Task: estimate the r²SCAN + Landauer transport result for Co at the Σ9 (221)[1-10] symmetric tilt grain boundary in fcc Ir (substituting for Ir, 2.25 solute atoms per nm²) (remark: this method missed its lab check on pure metals' clean boundaries; the functionals differ widely on the added resistance; what a magnetic solute adds depends strongly on the functional; may not be converged).
Answer: impurity-induced excess boundary resistance (resistance × area) 0.124 fΩ m², specific resistance (resistance × area) 0.758 fΩ m², mean electron reflectivity 59.7 % and Landauer–Büttiker conductance per unit area 0.7883 ×10¹⁵ S/m²